DFT results

| Formula | Symmetry | Theory | Result |
|---|---|---|---|
| triclinic C10H9AgF3N3O3S | #2 | r2SCAN+rVV10 | electron effective mass 4.40 m_e |
| trigonal Li9Al4Sn5 | #164 | DFT-r2SCAN | mean Bader basin volume (Li) 4.1 Å³; mean Bader basin volume (Al) 20.6 Å³; mean Bader basin volume (Sn) 45.7 Å³ |
| HfZrRuIr | F-43m | DFT-r2SCAN | colour CIELAB (L*) 73; colour CIELAB (a*) 0.00; colour CIELAB (b*) 1; colour CIELAB (C*) 1 |
| tetragonal Mn2Co2IrPtGa2 | #115 | DFT-r2SCAN | unscreened plasma energy of free electrons 4.31 eV; least unscreened plasma energy over polarisations 4.14 eV; lowest plasmon 15.23 eV; sunlight absorbed by an opaque piece 50 %; daylight through a 10 nm film 24 %; width of hyperbolic range 0.00 eV |